wurtzite GaN with 50% Gd on the cation sublattice, fully relaxed Ga24Gd24N48 supercell, one special quasi-random structure
functional: DFT-r2SCAN
remark: not checked against measurements
static dielectric constant perpendicular to c at fixed strain: 13.74
clamped static relative permittivity along the c axis: 17.63

wurtzite GaN with 33.3% La on the cation sublattice, film orientation (0001), +3% biaxial strain, Ga32La16N48 simulation cell, one quasi-random structure
functional: DFT (LDA)
remark: not checked against measurements
static dielectric constant perpendicular to c at fixed strain: 18.60
clamped static relative permittivity along the c axis: 21.27

wurtzite Al0.67Sc0.33N with 8.33% Y on the cation sublattice, film orientation (0001), -1% biaxial strain, Al28Sc16Y4N48 simulation cell, one quasi-random structure
functional: DFT-r2SCAN
remark: not checked against measurements
static dielectric constant perpendicular to c at fixed strain: 10.04
clamped static relative permittivity along the c axis: 13.27

wurtzite Al0.75Sc0.25N with 8.33% La on the cation sublattice, film orientation (0001), -1% biaxial strain, Al32Sc12La4N48 simulation cell, one quasi-random structure
functional: r²SCAN+rVV10
remark: not checked against measurements
static dielectric constant perpendicular to c at fixed strain: 10.75
clamped static relative permittivity along the c axis: 14.28

cation-deficient wurtzite ZnO with 4.17% of cation sites vacant to compensate Sn on 4.17% of cation sites, fully relaxed Zn44Sn2O48 supercell, one special quasi-random structure
functional: DFT-PBEsol
remark: not checked against measurements; the gap is narrow, which makes responses unsure
static dielectric constant perpendicular to c at fixed strain: 10.42
clamped static relative permittivity along the c axis: 14.13

Zn/Si co-substituted wurtzite AlN with cation-site fractions of 16.7% Zn and 16.7% Si, film orientation (0001), +2% biaxial strain, Al32Zn8Si8N48 simulation cell, one quasi-random structure
functional: r²SCAN+rVV10
remark: not checked against measurements
static dielectric constant perpendicular to c at fixed strain: 9.04
clamped static relative permittivity along the c axis: 10.01

wurtzite Ga0.75Sc0.25N with 12.5% Lu on the cation sublattice, fully relaxed Ga30Sc12Lu6N48 supercell, one special quasi-random structure
functional: r²SCAN+rVV10
remark: not checked against measurements
static dielectric constant perpendicular to c at fixed strain: 10.70
clamped static relative permittivity along the c axis: 14.38

wurtzite AlN with 33.3% Y on the cation sublattice, film orientation (0001), 0% biaxial strain, Al32Y16N48 simulation cell, one quasi-random structure
functional: DFT (LDA)
remark: not checked against measurements
static dielectric constant perpendicular to c at fixed strain: 10.71
clamped static relative permittivity along the c axis: 14.22